formula & case & method & thickness between the outermost atoms [angstrom] & average bond length at the dopant site (4 nearest neighbors) [angstrom] & relative variation of the area per atom [%] \\
\hline
Fe2AsCl & Te substituting for Cl in a sheet, 11.1% Te & PBEsol & 3.489 & 2.511 & 1.014 \\